DFT results

According to LC-ωPBE-D3(BJ)/SMD//B3LYP-D4 with no outer waters and a literature proton hydration energy, the aqueous-phase deprotonation step [Au(HSO4)(H2O)] → [Au(SO4)(H2O)]⁻ + H⁺ (ligand, in any protonation state: sulfate) (remark: the same calculation in ωB97M-V/SMD missed its lab check; the method's mean absolute error on like measurements is 4.1 log units) has a pK_a at 25 °C of -0.8.
At the r2SCAN-D4/SMD//B3LYP-D4 with no outer waters and a literature proton hydration energy level, the aqueous deprotonation reaction [Ce(C6H5O7)(H2O)5]⁺ → [Ce(C6H5O7)(OH)(H2O)4] + H⁺ (ligand, in any protonation state: citrate) (remark: the same calculation in ωB97M-V/SMD missed its lab check; the method's mean absolute error on like measurements is 4.0 log units) shows a pK_a at 25 °C of 2.8.
At the PBE0-D3(BJ)/SMD//B3LYP-D4 with 12 explicit outer waters level, the aqueous equilibrium [Ce(C2H4O2)(OH)(H2O)7]³⁺ ⇌ [Ce(C2H3O2)(OH)(H2O)5]²⁺ + 2 H2O + H⁺ (ligand, in any protonation state: acetate) (remark: the same calculation in ωB97M-V/SMD missed its lab check; the method's mean absolute error on like measurements is 2.2 log units) shows a pK_a at 25 °C of -3.5.
According to r2SCAN-D4/SMD//B3LYP-D4 with 12 explicit outer waters, the conversion of aqueous [In(C4H4O6)(H2O)4]⁺ and H2O into [In(C4H4O6)(OH)(H2O)4] and H⁺ (ligand, in any protonation state: L-tartrate) (remark: the same calculation in ωB97M-V/SMD missed its lab check; the method's mean absolute error on like measurements is 2.6 log units) has a pK_a at 25 °C of -0.5.
At the ωB97M-V/SMD//B3LYP-D4 with 12 explicit outer waters level, aqueous dissociation ([CeCl2(H2O)6]^2+ = [CeCl2(OH)(H2O)4]^+ + H2O + H^+) (remark: this method missed its lab check; the method's mean absolute error on like measurements is 1.6 log units) shows a pK_a at 25 °C of 0.1 and a standard reaction free energy ΔG° at 25 °C of 0.9 kJ/mol.
According to LC-ωPBE-D3(BJ)/SMD//B3LYP-D4 with no outer waters and a literature proton hydration energy, the aqueous-phase deprotonation step [Sn(C6H4O2)(OH)2(H2O)2] → [Sn(C6H4O2)(OH)3(H2O)]⁻ + H⁺ (ligand, in any protonation state: catecholate) (remark: the same calculation in ωB97M-V/SMD missed its lab check; the method's mean absolute error on like measurements is 4.1 log units) has a pK_a at 25 °C of 3.5.
At the r2SCAN-D4/SMD//B3LYP-D4 with no outer waters and a literature proton hydration energy level, the loss of H⁺ from [Mg(C2H5O7P2)(H2O)4]⁻ to give [Mg(C2H4O7P2)(H2O)4]²⁻ in aqueous solution (ligand, in any protonation state: 1-hydroxyethane-1,1-diphosphonate) (remark: the same calculation in ωB97M-V/SMD missed its lab check; the method's mean absolute error on like measurements is 4.0 log units) shows a pK_a at 25 °C of 10.8.
At the LC-ωPBE-D3(BJ)/SMD//B3LYP-D4 with no outer waters and a literature proton hydration energy level, [La(HSO4)(H2O)7]²⁺(aq) + H2O(aq) ⇌ [La(SO4)(H2O)8]⁺(aq) + H⁺(aq) (ligand, in any protonation state: sulfate) (remark: the same calculation in ωB97M-V/SMD missed its lab check; the method's mean absolute error on like measurements is 4.1 log units) shows a pK_a at 25 °C of 1.8.